Computed values

Task: estimate the DFT (PBEsol) result for Mn on Si's site in CoSi2 (space group Fm-3m) (remark: not checked against measurements; it's magnetic in only some functionals).
Answer: formation energy relative to the most stable Mn site in the extreme Co-rich limit, where a native defect has zero formation energy 1.41 eV, formation energy relative to the most stable Mn site in the extreme Si-rich limit, where a native defect has zero formation energy 1.83 eV and E_f − E_f,min for Mn sites at mid-range chemical potentials 1.62 eV

Task: estimate the RPBE result for Mn_Al in ruthenium aluminide (RuAl) (space group Pm-3m) (remark: not checked against measurements).
Answer: formation energy relative to the most stable Mn site in the extreme Ru-rich limit, where a native defect has zero formation energy 0.00 eV, formation energy relative to the most stable Mn site in the extreme Al-rich limit, where a native defect has zero formation energy 0.75 eV and E_f − E_f,min for Mn sites at mid-range chemical potentials 0.00 eV